HSE06 on r2SCAN geometries predicts that an O atom (bonded to 1 In, 1 Ga and 1 Zn; 2.95 Å from the defect) at interstitial H (charge -1; as H on metal; nearest metals Ga at 1.5 Å, Zn at 2.7 Å, Ga at 2.8 Å, Ga at 3.0 Å and In at 3.0 Å) in low-density a-InGaZnO4 (ρ = 5.24 g/cm³) (remark: such values missed their lab check; a learned potential made the glass; usually not the lowest form at this charge) has a ¹⁷O QCC (C_Q) of 4.81 MHz.